With DFT-PBEsol, we obtain for anatase-type zirconia (I41/amd, #141) a crystal density of 4.840 g/cc, a mean nearest-neighbour (NN) spacing of 2.061 Å, a length of lattice vector a of 3.990 Å, a c lattice constant of 10.62 Å and a shortest distance between zirconium and a neighbouring atom of 2.061 Å. In the lab, ZrO2 (phase not stated) shows a density of 5.8 g/cm³ (engineering ceramic).
With DFT-PBE, we obtain for In2NP (P3m1, #156) a crystal density of 5.442 g/cc, a mean nearest-neighbour (NN) spacing of 2.309 Å, a length of lattice vector a of 3.882 Å, a c lattice constant of 19.26 Å and a mean distance between the In site and its first-shell neighbors of 2.365 Å.